Simulation summary

crystal & space group & method & mixing energy relative to HgGa$_4$Sb$_4$Te and HgAl$_4$Sb$_4$Te in the R3m structure [meV/atom] \\
\hline
GaAl$_3$HgSb$_4$Te & Pm & HSE06 & -0.441 \\